reaction Ru(acac)2(CO)* → Ru(acac)2* + CO* on Ru/Si-terminated CsCl-type RuSi(110), acac: acetylacetonate by r2SCAN+rVV10//rev-vdW-DF2 (remark: the same calculation in rev-vdW-DF2 missed its lab check) -> reaction barrier measured from the adsorbed reactant 1.22 eV
Pt3Bi2Se2 in I213, r2SCAN structure by LAK + Boltzmann transport with a constant mean free path (remark: the same calculation in r2SCAN missed its lab check) -> apparent carrier concentration from the magnitude of the mean Hall coefficient at 295 K 3.38 ×10²² cm⁻³, carrier Hall mobility normalised to a mean free path of 1 nm at 295 K 0.565 cm²/(V s)